1. MFM capacitor at V = 0 (film: Pca21 Hf0.5Zr0.5O2 (001), both electrodes: Ag (110)), 8 cation planes thick, ordered alloy, fcc Ag strained to fit the film, abrupt single-domain model, polarization counted from cubic fluorite: PBEsol with a finer k-mesh on r2SCAN+rVV10 geometries (remark: the same calculation in HSE06 missed its lab check; the electrode is strained by up to 6.8%; an electrode reconstructed) n-type SBH (polarization away from the interface) 2.54 eV, electron Schottky barrier height with polarization pointing toward the interface 2.06 eV, p-type SBH (polarization away from the interface) 1.53 eV, hole injection barrier at the electrode to which the polarization points 2.01 eV
2. Pca2_1 Hf0.5Zr0.5O2(111) ferroelectric capacitor with Pt(111) electrodes under short-circuit boundary conditions, 6 cation planes thick, ordered alloy, fcc Pt strained to fit the film, abrupt single-domain model, polarization counted from cubic fluorite, with 1/2 O removed for each outermost cation at its top interface, polarized away from the top interface: LDA on r2SCAN+rVV10 geometries (remark: the same calculation in HSE06 missed its lab check) n-type SBH (polarization away from the interface) 1.77 eV, electron Schottky barrier height with polarization pointing toward the interface 1.98 eV, p-type SBH (polarization away from the interface) 2.20 eV, hole injection barrier at the electrode to which the polarization points 1.99 eV
3. MFM capacitor at V = 0 (film: Pca21 ZrO2 (001), both electrodes: Mo (110)), 8 cation planes thick, bcc Mo strained to fit the film, abrupt single-domain model, polarization counted from cubic fluorite, with 1/2 O added for each outermost cation at its top interface, polarized away from the top interface: PBEsol on r2SCAN+rVV10 geometries (remark: the same calculation in HSE06 missed its lab check) n-type SBH (polarization away from the interface) 1.04 eV, electron Schottky barrier height with polarization pointing toward the interface 1.23 eV, p-type SBH (polarization away from the interface) 2.79 eV, hole injection barrier at the electrode to which the polarization points 2.60 eV
4. MFM capacitor at V = 0 (film: Pca21 HfO2 (001), both electrodes: W (110)), 8 cation planes thick, bcc W strained to fit the film, abrupt single-domain model, polarization counted from cubic fluorite, with 1/2 O added and 1/2 H added for each outermost cation at its top interface, polarized away from the top interface: PBEsol on r2SCAN+rVV10 geometries (remark: the same calculation in HSE06 missed its lab check) n-type SBH (polarization away from the interface) 1.74 eV, electron Schottky barrier height with polarization pointing toward the interface 2.06 eV, p-type SBH (polarization away from the interface) 2.64 eV, hole injection barrier at the electrode to which the polarization points 2.33 eV
5. a shorted capacitor of polar (Pca21) Hf0.5Zr0.5O2 (001) between RuAl(110) electrodes, 8 cation planes thick, ordered alloy, CsCl-type RuAl strained to fit the film, abrupt single-domain model, polarization counted from cubic fluorite, with 1/2 N added for each outermost cation at its top interface, polarized away from the top interface: LDA on r2SCAN+rVV10 geometries (remark: the same calculation in HSE06 missed its lab check) n-type SBH (polarization away from the interface) 1.46 eV, electron Schottky barrier height with polarization pointing toward the interface 1.38 eV, p-type SBH (polarization away from the interface) 2.54 eV, hole injection barrier at the electrode to which the polarization points 2.62 eV
6. shorted capacitor of polar (Pca21) Hf0.5Zr0.5O2 (001) on Ti-ended TiN(111) and under Ir(111), 8 cation planes thick, ordered alloy, rock-salt TiN and fcc Ir strained to fit the film, abrupt single-domain model, polarization counted from cubic fluorite, polarized away from the top interface: r2SCAN+rVV10 (remark: the same calculation in HSE06 missed its lab check; the top electrode is strained by up to 6.9%; the film became distorted at an interface) n-type SBH (polarization away from the interface) 2.10 eV, electron Schottky barrier height with polarization pointing toward the interface 0.48 eV, p-type SBH (polarization away from the interface) 2.45 eV, hole injection barrier at the electrode to which the polarization points 4.07 eV
7. short-circuited SrRuO3/PbTiO3/SrRuO3 (001) capacitor with a tetragonal P4mm film and RuO2-terminated electrodes, 17 cation planes thick, ending in PbO, cubic perovskite SrRuO3 strained to fit the film, abrupt single-domain model, with Ca in place of all the outermost cations at its top interface, polarized away from the top interface: PBEsol with a finer k-mesh on r2SCAN+rVV10 geometries (remark: the same calculation in HSE06 missed its lab check; sensitive to spin; a band edge is near the Fermi level in r2SCAN+rVV10, so carriers may spill into the film) n-type SBH (polarization away from the interface) 1.16 eV, electron Schottky barrier height with polarization pointing toward the interface -0.05 eV, p-type SBH (polarization away from the interface) 0.46 eV, hole injection barrier at the electrode to which the polarization points 1.67 eV
8. a shorted capacitor of polar (Pca21) Hf0.5Zr0.5O2 (111) between Ir(111) electrodes, 6 cation planes thick, ordered alloy, fcc Ir strained to fit the film, abrupt single-domain model, polarization counted from cubic fluorite, with 1/2 N added for each outermost cation at its top interface, polarized toward the top interface: HSE06 band edges on the r2SCAN+rVV10 line-up (remark: this method missed its lab check) n-type SBH (polarization away from the interface) 2.57 eV, electron Schottky barrier height with polarization pointing toward the interface 2.72 eV, p-type SBH (polarization away from the interface) 3.18 eV, hole injection barrier at the electrode to which the polarization points 3.03 eV
9. MFM capacitor at V = 0 (film: Pca21 Hf0.5Zr0.5O2 (111), both electrodes: Ru (0001)), 6 cation planes thick, ordered alloy, hcp Ru strained to fit the film, single domain, polarization counted from cubic fluorite, with Ga in place of all the outermost cations and 1/2 O removed for each outermost cation at its top interface, polarized away from the top interface: r2SCAN+rVV10 (remark: the same calculation in HSE06 missed its lab check) n-type SBH (polarization away from the interface) 2.21 eV, electron Schottky barrier height with polarization pointing toward the interface 2.03 eV, p-type SBH (polarization away from the interface) 2.30 eV, hole injection barrier at the electrode to which the polarization points 2.48 eV
10. wurtzite Ga0.67Sc0.33N(0001) sandwiched between short-circuited W-terminated WN(0001) electrodes, 8 cation planes thick, ordered alloy with zigzag chains of the rarer cation, NiAs-type WN strained to fit the film, single domain: PBEsol on r2SCAN+rVV10 geometries (remark: the same calculation in HSE06 missed its lab check; an interface reacted) n-type SBH (polarization away from the interface) 0.88 eV, electron Schottky barrier height with polarization pointing toward the interface 0.86 eV, p-type SBH (polarization away from the interface) 2.13 eV, hole injection barrier at the electrode to which the polarization points 2.15 eV
11. orthorhombic (Pca2_1) Hf0.5Zr0.5O2(001) ferroelectric capacitor with B-terminated TiB2(0001) electrodes at zero bias, 8 cation planes thick, ordered alloy, AlB2-type TiB2 strained to fit the film, abrupt single-domain model, polarization counted from cubic fluorite: PBEsol with a finer k-mesh on r2SCAN+rVV10 geometries (remark: the same calculation in HSE06 missed its lab check) electron Schottky barrier height with polarization pointing toward the interface 2.70 eV, hole injection barrier at the electrode to which the polarization points 1.40 eV
12. orthorhombic (Pca2_1) Hf0.5Zr0.5O2(001) ferroelectric capacitor with O-terminated IrO2(100) electrodes at zero bias, 8 cation planes thick, ordered alloy, rutile IrO2 strained to fit the film, abrupt single-domain model, polarization counted from cubic fluorite, with 1/2 O added for each outermost cation at its top interface, polarized toward the top interface, reached by spontaneous reversal from the opposite polarity: RPBE on r2SCAN+rVV10 geometries (remark: the same calculation in HSE06 missed its lab check) n-type SBH (polarization away from the interface) 3.29 eV, electron Schottky barrier height with polarization pointing toward the interface 2.37 eV, p-type SBH (polarization away from the interface) 0.85 eV, hole injection barrier at the electrode to which the polarization points 1.78 eV